{"compound": "Ba2CrWNi2As4", "space_group": "C222", "system": "superlattice with a 1 + 1 repeat", "method": "PBEsol", "avg. distance from W to its 4 NNs [angstrom]": 2.423}